First-principles data

Task: estimate the r²SCAN+rVV10 shifted to the HSE06 gap result for TaTe4I (space group P-1).
Answer: index of refraction for a-polarized light (589 nm) 2.11, refractive index at 589 nm in a direction 24° from the b axis 3.63 and principal index of refraction at λ = 589 nm with vibration direction 50° from c 4.67

Task: estimate the r²SCAN+U shifted to the HSE06 gap result for Sr2FeWO6 (space group P-1).
Answer: refractive index at 589 nm in a direction 22° from the b axis 2.44, refractive index at 589 nm for light polarized at 12° to a 2.52 and principal index of refraction at λ = 589 nm with vibration direction 18° from c 2.74

Task: estimate the r²SCAN+rVV10 shifted to the HSE06 gap result for AgSnSbTe3 (space group P2_1/m).
Answer: n (E ∥ b, λ = 589 nm) 4.02, refractive index at 589 nm for light polarized at 5° to a 3.57 and refractive index (589 nm, nearly ⊥ ab plane) 4.96

Task: estimate the r²SCAN shifted to the HSE06 gap result for AlCrSe3 (space group Pnma).
Answer: index of refraction for a-polarized light (589 nm) 3.17, n (E ∥ b, λ = 589 nm) 3.38 and real part of the refractive index for E ∥ c at 589 nm 3.10

Q: What does r²SCAN+rVV10 shifted to the HSE06 gap give for Al2(SeO3)3·6H2O (space group P-62c)?
A: The ordinary index no at 589 nm (E ⊥ c) is 1.61 and the real part of the refractive index for E ∥ c at 589 nm is 1.64.

Q: What does r²SCAN+U+rVV10 shifted to the HSE06 gap give for Al2CrCl8 (space group Pca2_1)?
A: The index of refraction for a-polarized light (589 nm) is 1.68, the n (E ∥ b, λ = 589 nm) is 1.70 and the real part of the refractive index for E ∥ c at 589 nm is 1.67.

Task: estimate the r²SCAN+rVV10 shifted to the HSE06 gap result for Pb3GeSe4 (space group R3m).
Answer: ordinary index no at 589 nm (E ⊥ c) 4.92 and real part of the refractive index for E ∥ c at 589 nm 4.56

Q: What does r²SCAN shifted to the HSE06 gap give for RbNaCeF6 (space group P-31c)?
A: The ordinary index no at 589 nm (E ⊥ c) is 1.44 and the real part of the refractive index for E ∥ c at 589 nm is 1.42.

Q: What does r²SCAN shifted to the HSE06 gap give for Dy3NiGaSe7 (space group P6_3)?
A: The ordinary index no at 589 nm (E ⊥ c) is 2.97 and the real part of the refractive index for E ∥ c at 589 nm is 3.09.

Task: estimate the r²SCAN+rVV10 shifted to the HSE06 gap result for Cs2H2F (space group C2/m).
Answer: refractive index at 589 nm for light polarized at 20° to a 1.63, n (E ∥ b, λ = 589 nm) 1.64 and principal index of refraction at λ = 589 nm with vibration direction 17° from c 1.66

Task: estimate the r²SCAN+rVV10 shifted to the HSE06 gap result for C12H15Cl2O4P (space group P2_1).
Answer: n (E ∥ b, λ = 589 nm) 1.64, principal index of refraction at λ = 589 nm with vibration direction 39° from c 1.71 and refractive index at 589 nm for light polarized at 43° to a 1.75

Q: What does r²SCAN shifted to the HSE06 gap give for LiAc2TaS6 (space group R-3)?
A: The ordinary index no at 589 nm (E ⊥ c) is 3.45 and the real part of the refractive index for E ∥ c at 589 nm is 3.99.